Simulation summary

According to DFT (r2SCAN), GaAu2Cu8 (space group P-1, #2) has a free-carrier plasma frequency of 7.49 eV, an RMS Fermi velocity of 9.83 ×10⁵ m/s, a product of electrical resistivity ρ and carrier mean free path λ of 8.88 ×10⁻¹⁶ Ω m², a lowest Drude plasma frequency of 7.09 eV, a highest plasma frequency ωp in any direction of 7.80 eV and a ρ × λ (best axis) of 8.06 ×10⁻¹⁶ Ω m².
At the DFT (r2SCAN) level, Y5Zn2Al (space group I4/mcm) shows a free-carrier plasma frequency of 1.90 eV, an RMS Fermi velocity of 1.97 ×10⁵ m/s, a product of electrical resistivity ρ and carrier mean free path λ of 29.1 ×10⁻¹⁶ Ω m², a lowest Drude plasma frequency of 1.82 eV, a highest plasma frequency ωp in any direction of 2.06 eV and a ρ × λ (best axis) of 24.6 ×10⁻¹⁶ Ω m².
At the DFT (r2SCAN) level, Mn10Ge3Si3 (space group P-62m, #189) shows a free-carrier plasma frequency of 3.07 eV, an RMS Fermi velocity of 3.55 ×10⁵ m/s, a product of electrical resistivity ρ and carrier mean free path λ of 21.6 ×10⁻¹⁶ Ω m², a lowest Drude plasma frequency of 2.72 eV, a highest plasma frequency ωp in any direction of 3.68 eV and a ρ × λ (best axis) of 15.3 ×10⁻¹⁶ Ω m².
At the DFT (r2SCAN) level, Ti3Zn7 (space group C2/m) shows a free-carrier plasma frequency of 3.17 eV, an RMS Fermi velocity of 3.64 ×10⁵ m/s, a product of electrical resistivity ρ and carrier mean free path λ of 20.0 ×10⁻¹⁶ Ω m², a lowest Drude plasma frequency of 2.67 eV, a highest plasma frequency ωp in any direction of 3.54 eV and a ρ × λ (best axis) of 16.8 ×10⁻¹⁶ Ω m².
According to DFT (r2SCAN), Cs2KZnF6 (space group Fm-3m) has a free-carrier plasma frequency of 0.87 eV, an RMS Fermi velocity of 0.75 ×10⁵ m/s, a product of electrical resistivity ρ and carrier mean free path λ of 51.6 ×10⁻¹⁶ Ω m² and a current spin polarization of -100 %.
According to DFT (r2SCAN), Al2Mg2La (space group I4/mmm, #139) has a free-carrier plasma frequency of 3.60 eV, an RMS Fermi velocity of 6.16 ×10⁵ m/s, a product of electrical resistivity ρ and carrier mean free path λ of 25.2 ×10⁻¹⁶ Ω m², a lowest Drude plasma frequency of 2.95 eV, a highest plasma frequency ωp in any direction of 3.88 eV and a ρ × λ (best axis) of 23.6 ×10⁻¹⁶ Ω m².
At the DFT (r2SCAN) level, Ir3SmB2 (space group P6/mmm, #191) shows a free-carrier plasma frequency of 4.22 eV, an RMS Fermi velocity of 5.74 ×10⁵ m/s, a product of electrical resistivity ρ and carrier mean free path λ of 17.0 ×10⁻¹⁶ Ω m², a lowest Drude plasma frequency of 3.39 eV, a highest plasma frequency ωp in any direction of 5.52 eV and a ρ × λ (best axis) of 10.3 ×10⁻¹⁶ Ω m².
At the DFT (r2SCAN) level, Ca2LaRh2 (space group Immm) shows a free-carrier plasma frequency of 3.23 eV, an RMS Fermi velocity of 4.67 ×10⁵ m/s, a product of electrical resistivity ρ and carrier mean free path λ of 23.7 ×10⁻¹⁶ Ω m², a lowest Drude plasma frequency of 2.54 eV, a highest plasma frequency ωp in any direction of 3.97 eV and a ρ × λ (best axis) of 18.5 ×10⁻¹⁶ Ω m².
At the DFT (r2SCAN) level, V3Sb4 (space group C2/m, #12) shows a free-carrier plasma frequency of 1.34 eV, an RMS Fermi velocity of 2.65 ×10⁵ m/s, a product of electrical resistivity ρ and carrier mean free path λ of 78.7 ×10⁻¹⁶ Ω m², a lowest Drude plasma frequency of 0.89 eV, a highest plasma frequency ωp in any direction of 1.79 eV and a ρ × λ (best axis) of 47.3 ×10⁻¹⁶ Ω m².
At the DFT (r2SCAN) level, Y2Cu7 (space group R-3m) shows a free-carrier plasma frequency of 3.85 eV, an RMS Fermi velocity of 3.76 ×10⁵ m/s, a product of electrical resistivity ρ and carrier mean free path λ of 13.7 ×10⁻¹⁶ Ω m², a lowest Drude plasma frequency of 3.48 eV, a highest plasma frequency ωp in any direction of 4.51 eV and a ρ × λ (best axis) of 11.2 ×10⁻¹⁶ Ω m².
At the DFT (r2SCAN) level, AlIn2Au8 (space group Immm, #71) shows a free-carrier plasma frequency of 6.66 eV, an RMS Fermi velocity of 10.7 ×10⁵ m/s, a product of electrical resistivity ρ and carrier mean free path λ of 12.5 ×10⁻¹⁶ Ω m², a lowest Drude plasma frequency of 5.66 eV, a highest plasma frequency ωp in any direction of 7.53 eV and a ρ × λ (best axis) of 10.3 ×10⁻¹⁶ Ω m².
At the DFT (r2SCAN) level, Pt4Pd2Nb (space group C2/m, #12) shows a free-carrier plasma frequency of 3.56 eV, an RMS Fermi velocity of 3.05 ×10⁵ m/s, a product of electrical resistivity ρ and carrier mean free path λ of 13.3 ×10⁻¹⁶ Ω m², a lowest Drude plasma frequency of 3.00 eV, a highest plasma frequency ωp in any direction of 3.87 eV and a ρ × λ (best axis) of 11.7 ×10⁻¹⁶ Ω m².